Simulation summary

a regular Zn-O bond near the interface of amorphous SiO2 on amorphous InGaZnO4, 0.6 Å into the amorphous SiO2 from interface 1, total charge 0, reaction: among the atoms of Zn-O + NH3, a step that breaks In-O, In-O, Zn-O, Zn-O, Zn-O, Si-N and N-H and forms In-O, Zn-N, Zn-O, Zn-N and O-H; r²SCAN + transition-state theory with a kT/h prefactor (remark: one path at one site in one model; a more direct path may be much lower; may include a change elsewhere in the stack; not checked against measurements); log10 of the zero-point-energy-corrected forward reaction frequency in Hz (s⁻¹) at 125 °C: -38.1; log10 of the zero-point-energy-corrected forward reaction frequency in Hz (s⁻¹) at 400 °C: -17.0; log10 k_−1 (k_−1 in s⁻¹, reverse step, ZPE-corrected) at 125 °C: -8.8; log10 k_−1 (k_−1 in s⁻¹, reverse step, ZPE-corrected) at 400 °C: 0.3
near-interface Si dangling bond with three Si back-bonds at SiO2/Si(001), 0.7 Å into the Si from interface 2, total charge 0, reaction: Si• + H2 → Si-H + H; r²SCAN + transition-state theory with a kT/h prefactor (remark: one path at one site in one model; the released atom ends up bonded, not free; an end point may not be fully relaxed; more than one step, with one saddle converged; the same calculation in HSE06 missed its lab check); log10 of the zero-point-energy-corrected forward reaction frequency in Hz (s⁻¹) at 125 °C: -0.6; log10 of the zero-point-energy-corrected forward reaction frequency in Hz (s⁻¹) at 400 °C: 5.2; log10 k_−1 (k_−1 in s⁻¹, reverse step, ZPE-corrected) at 125 °C: 1.7; log10 k_−1 (k_−1 in s⁻¹, reverse step, ZPE-corrected) at 400 °C: 6.5
Si DB (Si_3 back-bonded) near SiO2/Si0.75Ge0.25(001), with Si0.75Ge0.25 strained to Si, 0.8 Å into the Si0.75Ge0.25 from interface 2, total charge +1, reaction: Si-H + H on an anion → bare Si + H2; HSE06 + transition-state theory with a kT/h prefactor (remark: one path at one site in one model; the H2 is bound to the site; the reactants have a lower arrangement; this method missed its lab check); log10 of the zero-point-energy-corrected forward reaction frequency in Hz (s⁻¹) at 125 °C: 11.0; log10 of the zero-point-energy-corrected forward reaction frequency in Hz (s⁻¹) at 400 °C: 12.0
V_O near the a-ZrO2/a-SiO2 interface, 0.3 Å into the amorphous ZrO2 from interface 1, total charge +1, reaction: H in the O vacancy → the vacancy + H on a nearby anion; HSE06 + transition-state theory with a kT/h prefactor (remark: one path at one site in one model; may include a change elsewhere in the stack; not checked against measurements); log10 of the zero-point-energy-corrected forward reaction frequency in Hz (s⁻¹) at 125 °C: -11.5; log10 of the zero-point-energy-corrected forward reaction frequency in Hz (s⁻¹) at 400 °C: -1.3
V_O near the a-Al2O3/a-InGa3Zn2O8 interface, 2.6 Å into the amorphous InGa3Zn2O8 from interface 1, total charge +1, reaction: H in the O vacancy → the vacancy + H on a nearby anion; HSE06 + transition-state theory with a kT/h prefactor (remark: one path at one site in one model; not checked against measurements); log10 of the zero-point-energy-corrected forward reaction frequency in Hz (s⁻¹) at 125 °C: 2.0; log10 of the zero-point-energy-corrected forward reaction frequency in Hz (s⁻¹) at 400 °C: 6.7
C dangling bond with three Si back bonds near the interface of SiO2 on 4H-SiC{0001} polar faces, 0.8 Å into the 4H-SiC from interface 2, the C face, (000-1), of 4H-SiC against SiO2, total charge 0, reaction: among the atoms of C• + HCl, a step that breaks Cl-H and forms Si-Cl and O-H; LC-ωPBE + transition-state theory with a kT/h prefactor (remark: one path at one site in one model; a more direct path may be much lower; not checked against measurements); log10 of the zero-point-energy-corrected forward reaction frequency in Hz (s⁻¹) at 125 °C: -7.6; log10 of the zero-point-energy-corrected forward reaction frequency in Hz (s⁻¹) at 400 °C: 1.0; log10 k_−1 (k_−1 in s⁻¹, reverse step, ZPE-corrected) at 125 °C: 9.7; log10 k_−1 (k_−1 in s⁻¹, reverse step, ZPE-corrected) at 400 °C: 11.2
a Si dangling bond (backed by two Si and one O) near the interface of Al2O3 on Si(001), 0.6 Å into the Si from interface 1, the upper (001) face of Si against Al2O3, total charge 0, reaction: Si• + H2 → Si-H + H; r²SCAN + transition-state theory with a kT/h prefactor (remark: one path at one site in one model; the released atom ends up bonded, not free; may include a change elsewhere in the stack; the same calculation in HSE06 missed its lab check); log10 of the zero-point-energy-corrected forward reaction frequency in Hz (s⁻¹) at 125 °C: 3.6; log10 of the zero-point-energy-corrected forward reaction frequency in Hz (s⁻¹) at 400 °C: 7.6
regular In–O bond near the interface between amorphous In2O3 and amorphous HfO2 on top of it, 0.5 Å into the amorphous In2O3 from interface 1, total charge 0, reaction: among the atoms of In-O + H2, a step that breaks In-O, In-O, In-O, In-O, In-O, In-O and H-H and forms In-O, In-O, In-O, In-H, In-H, In-O, In-O, In-O and O-H; HISS + transition-state theory with a kT/h prefactor (remark: one path at one site in one model; a more direct path may be much lower; may include a change elsewhere in the stack; not checked against measurements); log10 of the zero-point-energy-corrected forward reaction frequency in Hz (s⁻¹) at 125 °C: 1.4; log10 of the zero-point-energy-corrected forward reaction frequency in Hz (s⁻¹) at 400 °C: 6.3; log10 k_−1 (k_−1 in s⁻¹, reverse step, ZPE-corrected) at 125 °C: -9.9; log10 k_−1 (k_−1 in s⁻¹, reverse step, ZPE-corrected) at 400 °C: -0.3
Si DB (back bonds: 2 Ge, 1 Si) near the HfO2/SiO2/Si0.75Ge0.25(001) interface (Si0.75Ge0.25 pseudomorphic to Si), 0.6 Å into the Si0.75Ge0.25 from interface 4, the lower (001) face of Si0.75Ge0.25 against SiO2, total charge 0, reaction: Si• + H2O → Si-OH + H; HSE06 + transition-state theory with a kT/h prefactor (remark: one path at one site in one model; the released atom ends up bonded, not free; may include a change elsewhere in the stack; not checked against measurements); log10 of the zero-point-energy-corrected forward reaction frequency in Hz (s⁻¹) at 125 °C: 0.0; log10 of the zero-point-energy-corrected forward reaction frequency in Hz (s⁻¹) at 400 °C: 5.5; log10 k_−1 (k_−1 in s⁻¹, reverse step, ZPE-corrected) at 125 °C: -1.8; log10 k_−1 (k_−1 in s⁻¹, reverse step, ZPE-corrected) at 400 °C: 4.4
V_O near the a-Al2O3/a-SiO2 interface, 1.2 Å into the amorphous Al2O3 from interface 1, total charge 0, reaction: the O vacancy + H2 → 2 H on its cations; HSE06 + transition-state theory with a kT/h prefactor (remark: one path at one site in one model; not checked against measurements); log10 of the zero-point-energy-corrected forward reaction frequency in Hz (s⁻¹) at 125 °C: 9.7; log10 of the zero-point-energy-corrected forward reaction frequency in Hz (s⁻¹) at 400 °C: 11.2; log10 k_−1 (k_−1 in s⁻¹, reverse step, ZPE-corrected) at 125 °C: -20.2; log10 k_−1 (k_−1 in s⁻¹, reverse step, ZPE-corrected) at 400 °C: -6.4
a Si dangling bond (backed by three N) near the interface of Si3N4 on the polar faces of GaN, 5.1 Å into the amorphous Si3N4 from interface 2, the N face, (000-1), of GaN against Si3N4, total charge 0, reaction: Si-H → bare Si + H on a nearby anion; HISS + transition-state theory with a kT/h prefactor (remark: one path at one site in one model; more than one step, with one saddle converged; not checked against measurements); log10 of the zero-point-energy-corrected forward reaction frequency in Hz (s⁻¹) at 125 °C: -15.6; log10 of the zero-point-energy-corrected forward reaction frequency in Hz (s⁻¹) at 400 °C: -3.7; log10 k_−1 (k_−1 in s⁻¹, reverse step, ZPE-corrected) at 125 °C: 5.6; log10 k_−1 (k_−1 in s⁻¹, reverse step, ZPE-corrected) at 400 °C: 8.8
a regular Al-O bond near the interface of Al2O3 on As-terminated In0.5Ga0.5As(001), 1.0 Å into the amorphous Al2O3 from interface 1, the upper As-terminated (001) face of In0.5Ga0.5As against Al2O3, total charge 0, reaction: Al-O + H2O → Al-OH + H-O; HSE06 + transition-state theory with a kT/h prefactor (remark: one path at one site in one model; the bonds that change differ from those named; the reactants have a lower arrangement; not checked against measurements); log10 of the zero-point-energy-corrected forward reaction frequency in Hz (s⁻¹) at 125 °C: 1.8; log10 of the zero-point-energy-corrected forward reaction frequency in Hz (s⁻¹) at 400 °C: 6.6
V_O defect in the interface region of Si4O5N2 on Si(001), 1.9 Å into the amorphous Si4O5N2 from interface 1, total charge 0, reaction: among the atoms of Si-Si + H2O, a step that breaks Si-Si and O-H and forms Si-H and Si-H; HSE06 + transition-state theory with a kT/h prefactor (remark: one path at one site in one model; a more direct path may be much lower; not checked against measurements); log10 of the zero-point-energy-corrected forward reaction frequency in Hz (s⁻¹) at 125 °C: 2.4; log10 of the zero-point-energy-corrected forward reaction frequency in Hz (s⁻¹) at 400 °C: 6.9; log10 k_−1 (k_−1 in s⁻¹, reverse step, ZPE-corrected) at 125 °C: 5.1; log10 k_−1 (k_−1 in s⁻¹, reverse step, ZPE-corrected) at 400 °C: 8.5
an N dangling bond (backed by two Ga and one Al) near the interface of Si3N4 on the polar faces of Al0.25Ga0.75N, 0.8 Å into the Al0.25Ga0.75N from interface 2, the N face, (000-1), of Al0.25Ga0.75N against Si3N4, total charge 0, reaction: N• + H2 → N-H + H; r²SCAN+rVV10 + transition-state theory with a kT/h prefactor (remark: one path at one site in one model; the released atom ends up bonded, not free; more than one step, with one saddle converged; not checked against measurements); log10 of the zero-point-energy-corrected forward reaction frequency in Hz (s⁻¹) at 125 °C: 9.2; log10 of the zero-point-energy-corrected forward reaction frequency in Hz (s⁻¹) at 400 °C: 10.9; log10 k_−1 (k_−1 in s⁻¹, reverse step, ZPE-corrected) at 125 °C: 4.5; log10 k_−1 (k_−1 in s⁻¹, reverse step, ZPE-corrected) at 400 °C: 8.2
vacant O site near the interface of amorphous Al2O3 on bixbyite-phase In2O3(001), 0.0 Å into the bixbyite In2O3 from interface 1, total charge 0, reaction: the O vacancy + H2 → 2 H on its cations; r²SCAN+rVV10 + transition-state theory with a kT/h prefactor (remark: one path at one site in one model; not checked against measurements); log10 of the zero-point-energy-corrected forward reaction frequency in Hz (s⁻¹) at 125 °C: 3.4; log10 of the zero-point-energy-corrected forward reaction frequency in Hz (s⁻¹) at 400 °C: 7.5; log10 k_−1 (k_−1 in s⁻¹, reverse step, ZPE-corrected) at 125 °C: 2.0; log10 k_−1 (k_−1 in s⁻¹, reverse step, ZPE-corrected) at 400 °C: 6.7
an N dangling bond (backed by three Ga) near the interface of Al2O3 on GaN(0001), 1.1 Å into the GaN from interface 2, the N face, (000-1), of GaN against Al2O3, total charge 0, reaction: N-H + H′2 → N-H′ + HH′; r²SCAN+rVV10 + transition-state theory with a kT/h prefactor (remark: one path at one site in one model; not checked against measurements); log10 of the zero-point-energy-corrected forward reaction frequency in Hz (s⁻¹) at 125 °C: -8.8; log10 of the zero-point-energy-corrected forward reaction frequency in Hz (s⁻¹) at 400 °C: 0.3; log10 k_−1 (k_−1 in s⁻¹, reverse step, ZPE-corrected) at 125 °C: -8.8; log10 k_−1 (k_−1 in s⁻¹, reverse step, ZPE-corrected) at 400 °C: 0.3